{"formula": "scheelite-type YVO4", "sg": "I41/a", "xc": "GGA-PBE", "calculated band gap [eV]": 2.74, "expt.": "YVO4 (I41/amd): band gap 3.8 eV"}